Computed values

compound  functional  remark  log10 of the desorption rate constant in s⁻¹ at 200 °C  log10 of the desorption rate constant in s⁻¹ at 300 °C  log10 of the desorption rate constant in s⁻¹ at 400 °C
CH2CHNCH2 adsorbed on Al-terminated NiAl(100)  detailed balance with unit sticking on rev-vdW-DF2  this method missed its lab check on binding energies  -16.6  -10.4  -6.1